Computed values

The reaction O-[C4H12NSi]* + Hf(NMe2)4 → O-Hf(NMe2)3* + [C4H12NSi]NMe2 (Hf(NMe2)4 = tetrakis(dimethylamido)hafnium) at a full inhibitor layer of bis(dimethylamino)dimethylsilane (bound by SiMe2(NMe2)2 + H* → SiC4H12N* + C2H7N; 2.1 per nm²) on amorphous SiO2 with 4.1 OH per nm² (1.45 nm² cell) was studied in r²SCAN+rVV10 (remark: one patch of a glass that a learned potential made; the slab has a lower form), where its d(Si–N) of the reacting pair at the TS equals 2.60 angstrom, its d(Hf–O) of the reacting pair at the TS equals 2.64 angstrom, its d(Si–O) of the reacting pair at the TS equals 1.78 angstrom and its d(Hf–N) of the reacting pair at the TS equals 2.14 angstrom.